1. WVS₂Se₂ (P3m1, no. 156), at the lattice parameters of WMoS₂Se₂: vdW-DF2 magnetization M 0.15 μ_B/atom
2. Cr₂HF (P4̄m2, no. 115), at p = 3 GPa: r2SCAN (remark: not the ground state) magnetization M 1.41 μ_B/atom
3. FeCoNiAl (P4mm, no. 99): PBEsol magnetization M 1.09 μ_B/atom
4. EuW₄Si₂ (Pnnm, no. 58): PBE+U magnetization M 1.01 μ_B/atom
5. Fe4Co3Ni (P4/mmm): PBEsol magnetization M 2.12 μ_B/atom
6. Rb₂Fe₆O₇ (Pnnm, no. 58): PBE+U magnetization M 0.00 μ_B/atom
7. ReVS₄ (P3̄m1, no. 164): PBE+D3(BJ) magnetization M 0.11 μ_B/atom
8. TaNiAl₂ (I4/mmm, no. 139), at the lattice parameters of TaNiGa₂: PBEsol magnetization M 0.00 μ_B/atom
9. K₂CoSiO₄ (Pc, no. 7): PBE+U magnetization M 0.38 μ_B/atom
10. orthorhombic CrVO4 (Cmcm), -1.5% uniaxial strain along [001]: PBE+U magnetization M 0.50 μ_B/atom
11. Li₈Fe₃Pt₃Si₂ (R32, no. 155): PBE magnetization M 0.41 μ_B/atom
12. MgCoO2 (P4/mmm): SCAN magnetization M 0.30 μ_B/atom